Calculated properties

Task: estimate the r²SCAN+rVV10 result for HfCl4 adsorbed on a full inhibitor layer of butanethiol (bound by BuSH + OH* → C4H9S* + H2O; 3.3 per nm²), less one molecule per cell, on amorphous HfO2 with 6.7 OH per nm² (1.19 nm² cell) (remark: one patch of a glass that a learned potential made).
Answer: d(Cl_ads–Hf_surf), shortest 2.84 angstrom, d(Hf_ads–O_surf), shortest 2.01 angstrom, h(Hf) of the precursor above the uppermost heavy atom of the unperturbed layer -0.1 angstrom and net Bader charge of the adsorbed molecule -0.12 e